Computed values

| Crystal | Space group | System | Theory | Result |
|---|---|---|---|---|
| ordered In<sub>1.5</sub>Ga<sub>0.5</sub>S<sub>2</sub>Te | #8 | chlorine-on-sulfur substitution (site 4 of 4), site fraction 1/12 | PBEsol | density of states within about 0.4 eV of the Fermi level 0.143 states/eV per atom |
| Ti<sub>2</sub>SnN | #194 | - | HSEsol | density of states within about 0.4 eV of the Fermi level 0.470 states/eV per atom |
| ScCu<sub>3</sub>Ga<sub>2</sub> | #194 | hafnium-on-scandium substitution, site fraction 1/6 | r2SCAN+rVV10 | density of states within about 0.4 eV of the Fermi level 0.333 states/eV per atom |
| Zr<sub>3</sub>InN | #63 | - | HSE06 | density of states within about 0.4 eV of the Fermi level 0.412 states/eV per atom |
| TaNbC | #156 | vanadium-on-niobium substitution, dopant: V, 11.1% | PBEsol | density of states within about 0.4 eV of the Fermi level 0.396 states/eV per atom |
| MnSe | #129 | indium-on-manganese substitution, site fraction 1/16 | r2SCAN+rVV10 | density of states within about 0.4 eV of the Fermi level 0.311 states/eV per atom; spin polarisation near the Fermi level -18.22 %; net spin moment of the cell 5.313 μB; largest spin moment on one atom 4.116 μB |
| Hf<sub>2</sub>TiRh<sub>2</sub>NiAl<sub>3</sub> | #38 | neutral rhodium monovacancy, calculated in a cell of 27 atoms | r²SCAN | density of states within about 0.4 eV of the Fermi level 0.534 states/eV per atom |
| Nb4WC2N3 | P3m1 | - | rev-vdW-DF2 | density of states within about 0.4 eV of the Fermi level 0.335 states/eV per atom |